Calculated properties

According to a test of r²SCAN+U's magnetic order (no splitting calculated), monoclinic Na₃MoF₆ (P2₁/c) has a mean AM spin splitting at the HSE06 level of 0.000 eV.

According to a test of r²SCAN+U's magnetic order (no splitting calculated), monoclinic lithium nickel dioxide (C2/c) has a mean AM spin splitting at the HSE06 level of 0.000 eV.

According to a test of r²SCAN's magnetic order (no splitting calculated), tetragonal LiSrCaFeN₂ (P4₂/m) has a mean AM spin splitting at the HSE06 level of 0.000 eV.

At the a test of r²SCAN+U's magnetic order (no splitting calculated) level, tetragonal LiFe₂OF₅ (I4₁md) shows a mean AM spin splitting at the HSE06 level of 0.000 eV.

According to a test of r²SCAN+U's magnetic order (no splitting calculated), natrochalcite-type NaCo₂Mo₂O₁₀H₃ has a mean AM spin splitting at the HSE06 level of 0.000 eV.

At the a study of an altermagnet's splitting in HSE06 (with r²SCAN+U+rVV10's k-mesh correction) level, monoclinic vanadium(IV) fluoride (P2₁/c) shows a mean AM spin splitting at the HSE06 level of 0.016 eV.

According to a study of an altermagnet's splitting in HSE06 (with r²SCAN's k-mesh correction), monoclinic Li₂Fe₂OSe₃ (C2) (remark: from a coarse k-mesh) has a mean AM spin splitting at the HSE06 level of 0.127 eV.

According to a test of r²SCAN's magnetic order (no splitting calculated), orthorhombic Mn₃SeS₂ (Imm2) has a mean AM spin splitting at the HSE06 level of 0.000 eV.

At the a study of an altermagnet's splitting in HSE06 (with r²SCAN+U's k-mesh correction) level, Sr2VMoO6 (I4/m) (remark: from a coarse k-mesh) shows a mean AM spin splitting at the HSE06 level of 0.113 eV.

According to a study of an altermagnet's splitting in HSE06 (with r²SCAN+U's k-mesh correction), tetragonal manganous chloride (P4₂/mnm) has a mean AM spin splitting at the HSE06 level of 0.122 eV.

At the a test of r²SCAN+U's magnetic order (no splitting calculated) level, orthorhombic vanadium(IV) oxide (Pna2₁) shows a mean AM spin splitting at the HSE06 level of 0.000 eV.

At the a study of an altermagnet's splitting in HSE06 (with r²SCAN's k-mesh correction) level, tetragonal MgRuVO₆ (P4̄2₁m) (remark: from a coarse k-mesh) shows a mean AM spin splitting at the HSE06 level of 0.064 eV.

According to a test of r²SCAN's magnetic order (no splitting calculated), monoclinic MnFeO₂(OH)₂ (P2₁) has a mean AM spin splitting at the HSE06 level of 0.000 eV.

According to a test of r²SCAN+rVV10's magnetic order (no splitting calculated), Cs2AgHgCl6 (P42/mnm) has a mean AM spin splitting at the HSE06 level of 0.000 eV.

At the a test of r²SCAN+rVV10's magnetic order (no splitting calculated) level, tetragonal Mn₂OSe (P4/mmm) shows a mean AM spin splitting at the HSE06 level of 0.000 eV.

According to a test of r²SCAN+U's magnetic order (no splitting calculated), monoclinic Fe₂SiO₄F (C2/m) has a mean AM spin splitting at the HSE06 level of 0.000 eV.